Computed values

crystal  space group  case  functional  average outward movement of the atoms coordinating the defect site [Å]  maximum displacement of a host atom from its unrelaxed position [Å]
Ti2Sn3S6Se4  P3m1  neutral Se-on-S antisite (site 4 of 6), 45-atom cell  r²SCAN+D3(BJ)  0.040  0.047